DFT results

r²SCAN (free layers: 2, k points: 12, layers: 4, vacuum ang: 18) predicts that O2 on O/Mo(110) (3/8 ML O*, remote from the pair) has a O2 dissociation barrier of 0.00 eV, a O2 dissociative adsorption energy of -7.71 eV and a work function before O2 arrives of 4.90 eV.